{"formula": "interstitial W inside the layer in free-standing monolayer 2H-MoS2", "xc": "HSE06", "charge state with the lowest formation energy at midgap EF [e]": 0.00, "most positive thermodynamically stable charge [e]": 1, "most negative stable charge state [e]": 0.00}